DFT results

At the r2SCAN+rVV10 level, the band of the O-H stretch of weakly hydrogen-bonded OH bonded to Si (the higher in wavenumber of 2 such; 2 modes per cell) at the reacting site before the step Sn-O-H* + HfCl4 → Sn-O-HfCl3* + HCl (earlier: SnCl4 binds at O-H and loses Cl as HCl, then H2O replaces the grafted group's Cl with OH, releasing HCl (three times)) on α-cristobalite SiO2(101) with 4.9 single silanols per nm² (1.6 nm² cell) shows a mean length of the stretching bonds of 0.965 Å, a Cartesian force constant between the bond's two atoms (along the bond) of 48.7 eV/Å² and a hydrogen-bond length from H to O of 2.52 Å.